DFT results

crystal; space group; theory; remark; energy of mixing ΔE_mix (reference states: MgCu₂O₃ and MgCo₂O₃, both in space group Pmmn) [meV/atom]
Mg2Co3CuO6; Pm; GGA-PBEsol; "not the ground state; doubtful: the cell and its end members may not have kept one structure"; 7.172